Simulation summary

H/Si0.5Ge0.5(100)-(2×1) at a coverage of one H on each dimer atom, etch step (*Ge)2(*SiH)Ge• + HBr(g) → (*Ge)2(*SiH)GeBr + H(g) (the dangling bond taking Br from HBr), 1.22 nm² cell by HSE06-D3(BJ)//r2SCAN+rVV10 with a ωB97M-V cluster correction (remark: r2SCAN+rVV10 missed its lab check on barriers; a lower path may exist; no saddle was found; one random arrangement of the alloy; semilocal DFT tends to lower or remove radicals' barriers) -> barrier height ΔE‡ above the adsorbed pre-reaction complex 0.75 eV
Si(111) covered by 1 ML Cl (one per top Si atom), etch step (*Si)3SiCl + Br(g) → (*Si)2SiBrCl + *Si• (Br• breaking the Si-Si back bond), 1.15 nm² cell by HSE06-D3(BJ)//r2SCAN+rVV10 with a ωB97M-V cluster correction (remark: r2SCAN+rVV10 missed its lab check on barriers; semilocal DFT tends to lower or remove radicals' barriers) -> barrier height measured from the adsorbed state 1.40 eV, activation energy of the reverse reaction 0.70 eV
otherwise unpassivated InSb(110) surface, reaction AsH3(g) + Cl* → AsH2* + HCl(g) (exchange with a surface group; the molecule's H atom bonds to the surface group's Cl atom, and the rest of the molecule stays on the surface) at a surface In atom, a neighbouring Sb bears H, 1.80 nm² cell by rev-vdW-DF2//r2SCAN+rVV10 (remark: not checked against measurements; a higher saddle may lie on the way; the barrier may be largely the molecule's release from another site) -> ΔE‡ (from the adsorbed state) 1.72 eV, transition-state energy relative to the separated reactants 1.19 eV, reverse activation barrier measured from the adsorbed final state 0.86 eV
Ge(100)-(2×1), with one H on each dimer atom, etch step (*Ge)2(*GeH)Ge(NH2) + HF(g) → (*Ge)2GeF(NH2) + *GeH2 (HF breaking the Ge-Ge dimer bond), 1.28 nm² cell by HSE06-D3(BJ)//r2SCAN+rVV10 with a ωB97M-V cluster correction (remark: r2SCAN+rVV10 missed its lab check on barriers; a higher saddle may lie on the way) -> barrier height ΔE‡ above the adsorbed pre-reaction complex 1.60 eV, transition-state energy relative to the separated reactants 0.92 eV, reverse barrier height 1.58 eV
clean (110)-oriented AlAs surface, reaction PH2C(CH3)3(g) → PHC(CH3)3* + H* (dissociative adsorption; PHC(CH3)3 goes to the Al atom and H to the As atom) at two bonded surface atoms (bare Al and bare As), 1.36 nm² cell by rev-vdW-DF2//r2SCAN+rVV10 (remark: r2SCAN+rVV10 missed its lab check on barriers) -> intrinsic activation energy (adsorbed state to transition state) 1.41 eV, transition-state energy relative to the separated reactants 0.14 eV, activation barrier for the reverse reaction 0.61 eV
ZnF2(110) slab, ligand transfer F* + AlCl(CH3)2 → CH3* + AlFCl(CH3), which hands CH3 to a top Zn atom (originally bonded to 5 F; already with 1 CH3 in place of as many F), 1.65 nm² cell by ωB97M-V//r2SCAN+rVV10 (remark: r2SCAN+rVV10 missed its lab check on barriers; a higher saddle may lie on the way; a lower path may exist; the barrier may be largely the molecule's release from another site) -> barrier height measured from the adsorbed state 1.44 eV, transition-state energy relative to the separated reactants -0.70 eV, reverse reaction barrier with the products still adsorbed 0.53 eV
InN(10-10) surface without adsorbates, reaction Ga(C2H5)3(g) → Ga(C2H5)2* + C2H5* (dissociative adsorption; Ga(C2H5)2 goes to the N atom and C2H5 to the In atom) at two bonded surface atoms (bare In and bare N), 1.61 nm² cell by rev-vdW-DF2//r2SCAN+rVV10 (remark: r2SCAN+rVV10 missed its lab check on barriers) -> ΔE‡ (from the adsorbed state) 0.11 eV, transition-state energy relative to the separated reactants -1.67 eV, activation energy of the reverse reaction 0.83 eV
LiF(100) slab, ligand transfer F* + CH3OH → OCH3* + HF, which hands OCH3 to a top Li atom (originally bonded to 5 F), 1.18 nm² cell by RPBE//r2SCAN+rVV10 (remark: r2SCAN+rVV10 missed its lab check on barriers; a higher saddle may lie on the way; a lower path may exist; the saddle may be that of another motion) -> barrier height measured from the adsorbed state 1.60 eV, transition-state energy relative to the separated reactants 1.58 eV, reverse reaction barrier with the products still adsorbed 0.45 eV